| Crystal | Space group | System | Method | Remark | Result |
|---|---|---|---|---|---|
| clean Re(0001) | - | ordered monolayer of the phosphonic acid C6H7O3P (R-PO(OH)2 → RPO3H* + ½ H2, R = phenyl), 3.81 molecules/nm², 2 per cell | r2SCAN+rVV10 on rev-vdW-DF2 geometries | this kind of calculation missed its lab check; such changes were mostly too negative | work-function modification Δϕ due to the coating -2.72 eV |
| m-hafnia | - | W_Hf–Ca_Hf pair, charge -1, spin 1/2, about C1 symmetry, nucleus: W with 7 O at 1.90 to 2.22 Å, part of the defect and with the most spin | r2SCAN on HSE06 geometries | - | Voronoi atomic spin population ρ 0.726 electrons |
| alpha-aluminum oxide | - | O_i–Y_Al pair, charge +2, spin 1, about C1 symmetry, nucleus: O with 3 Al at 1.88 to 2.00 Å and 1 O at 2.16 Å, with the most spin | HSE06 hybrid DFT | - | Fermi contact hyperfine coupling a_iso of ¹⁷O -25.9 MHz; ¹⁷O dipolar hyperfine coupling T (A∥ = a_iso + 2T) -54.6 MHz; nuclear quadrupole coupling constant of ¹⁷O -11.1 MHz; η 0.29; Voronoi atomic spin population ρ 0.674 electrons; site-projected net spin of s character (PAW sphere) 0.011 electrons |
| zinc-blende InP | F-43m | N on P's site next to S on P's site, charge +1, atom: In with 1 N at 2.22 Å, 2 P at 2.56 Å and 1 S at 2.70 Å, 2.2 Å from the defect | r2SCAN meta-GGA | - | net Bader charge on In in the ground state 1.02 e; Bader charge difference Δq of In (defective minus pristine crystal) 0.20 e |